Simulation summary

BaTiRuO6 (space group #162) by PBEsol+DMFT → largest screened d-shell local moment in the paramagnetic phase 0.426 μ_B, largest instantaneous d-shell magnetic moment 1.727 μ_B, ratio of the quasiparticle effective mass to the band mass 1.128
Y3RhAgPdGa3 (space group #174), -1.5% uniaxial strain along [11-20] by r2SCAN+D3(BJ) → density of states within about 0.2 eV of the Fermi energy 0.763 states/eV per atom, E_strained − E_unstrained 0.951 meV per atom, uniaxial stress (tension positive) -1.079 GPa
CeAgCd2 (space group P42/mmc) by r²SCAN (remark: doubtful: it includes the strain energy of another functional's geometry) → energy relative to the ordered Fm-3m structure 131.6 meV per atom
La3O (space group P6322), on the lattice of Y3O by SevenNet-l3i5 (machine-learned potential) → bulk elastic modulus 91 GPa